DFT results

1. Sc5Zr in Cm: r2SCAN 3d orbital population per Sc atom (occupied states) 1.8, scandium 3d band centre (filled states only, Fermi level at zero) -0.92 eV, 4d orbital population per Zr atom (occupied states) 3.3, zirconium 4d band centre (filled states only, Fermi level at zero) -1.01 eV
2. As2 Hf1 Sc2 in P4/mbm: r2SCAN 4p orbital population per As atom (occupied states) 3.9, arsenic 4p band centre (filled states only, Fermi level at zero) -3.82 eV
3. Cu2 P4 Sr1 in Fddd: r2SCAN 3d orbital population per Cu atom (occupied states) 9.7, copper 3d band centre (filled states only, Fermi level at zero) -3.69 eV, 3p orbital population per P atom (occupied states) 3.9, phosphorus 3p band centre (filled states only, Fermi level at zero) -4.56 eV
4. Ag1 In12 Sr4 in Im-3m: r2SCAN 4d orbital population per Ag atom (occupied states) 9.7, silver 4d band centre (filled states only, Fermi level at zero) -5.14 eV, 5s orbital population per In atom (occupied states) 1.3, indium 5s band centre (filled states only, Fermi level at zero) -5.06 eV, 5p orbital population per In atom (occupied states) 2.2, indium 5p band centre (filled states only, Fermi level at zero) -2.41 eV